DFT results

According to PBEsol, a (110)-oriented SrTiO3/LaAlO3 perovskite superlattice (3:1 cation layers per repeat, no external stress) (remark: not checked against measurements) has a total energy relative to the perovskite end members (0.75 SrTiO3 + 0.25 LaAlO3) of 30.6 meV per formula unit.

According to HSE06 on r2SCAN+rVV10 geometries, SrTiO3 in the perovskite structure with 1 La and 1 Al substituting for Sr and Ti, respectively, per 4 f.u. (most favorable arrangement found, no external stress) (remark: not checked against measurements) has a total energy relative to the perovskite end members (0.75 SrTiO3 + 0.25 LaAlO3) of 43.8 meV per formula unit.